Computed values

At the mTASK level, a neutral Ba monovacancy in CuMgBaAs2 (I-4m2, No. 119) (25-atom cell) shows an electronic DOS in a window of about ±0.4 eV centered on the Fermi energy of 0.533 states/eV per atom.